Simulation summary

## BaTe<sub>2</sub> [I4/mcm, #140]
DFT (r2SCAN) results
fixed-lattice el-ph contribution to dE_g/dT at room temperature: -0.35 meV/K
electron-phonon zero-point renormalization of the band gap (fixed lattice): -57 meV
vibrational correction to the static bandgap at room temperature without lattice expansion: -132 meV